crystal	space group	system	method	remark	surface energy per unit area [J/m2]
(101̄0) Pd₂IrTe₆ surface	P3̄1m, #162	12.3 Å film	LDA	doubtful: it includes the strain energy of another functional's geometry	0.9
(100) PdTi₂Si₂ surface	P4/mbm, #127	12.4 Å film	r2SCAN	-	2.2
(110) AlZnLa surface	C2/m, #12	3.9 Å film	PET-OMat-S (machine-learned potential)	-	1.1
(110) AuPdCa₂ surface	Fm3̄m, #225	5.0 Å film	HSE06	doubtful: it includes the strain energy of another functional's geometry	0.6
(010) Au₂Ca₂Ba surface	Cmc2₁, #36	14.6 Å film	HSE03+SOC	doubtful: it includes the strain energy of another functional's geometry	0.5
(112̄0) ScYCSe surface	R3m, #160	7.1 Å film	PBEsol	-	1.4
(100) Pd₂Pt₈Rh surface	C2/m, #12	20.3 Å film	LDA	doubtful: it includes the strain energy of another functional's geometry	2.4
Sr2Ag2PBi	P3m1	(11-20) surface, 4.6 Å film	PET-OMAD-S (machine-learned potential)	-	0.6
(112̄0) FeMn surface	R3̄m, #166	6.1 Å film	MS1	doubtful: it includes the strain energy of another functional's geometry	2.8
(112̄0) AgLa₂Si₃ surface	P6̄m2, #187	6.3 Å film	LDA	doubtful: it includes the strain energy of another functional's geometry	1.3
LaAu2GaSn	P4/nmm	(100) surface, 4.5 Å film	PBEsol	-	1.0
(100) Rh₄Ir₅ surface	I4/mmm, #139	12.1 Å film	optB88-vdW	doubtful: it includes the strain energy of another functional's geometry	2.8
La2IrRhB2N2	P-4m2	(001) surface, 7.5 Å film	PBEsol	-	1.0
(100) CoVSrP₂ surface	I4̄m2, #119	3.8 Å film	PBEsol	-	1.5
MgPbSe2	R3m	(11-20) surface, 8.0 Å film	r²SCAN+rVV10	-	0.5
VFePt2	Pmmn	(100) surface, 6.4 Å film	SevenNet-l3i5 (machine-learned potential)	-	1.8
Mn2Fe2PdNi3	P4/mmm	(110) surface, 7.5 Å film	r2SCAN	-	2.0
(001) AlHf₈ surface	I4/mmm, #139	4.3 Å film	MS-PBEl	doubtful: it includes the strain energy of another functional's geometry	1.6
(100) Al₃In₂P₅ surface	C2, #5	17.8 Å film	MACE-MPA-0 (machine-learned potential)	-	1.0
(112̄0) Mo₂WTaP₄ surface	P3m1, #156	4.8 Å film	PBEsol	-	2.5
CsAlSe2	C2/c	(001) surface, 11.1 Å film	SOGGA	doubtful: it includes the strain energy of another functional's geometry	0.5
TaMn	Pm-3m	(110) surface, 6.4 Å film	LDA	doubtful: it includes the strain energy of another functional's geometry	3.5
(101) PtNb₂ surface	I4/mcm, #140	8.0 Å film	MACE-MPA-0 (machine-learned potential)	-	2.0
(010) Ni₂La₃Ge₂ surface	Immm, #71	8.6 Å film	HSE06	doubtful: it includes the strain energy of another functional's geometry	1.1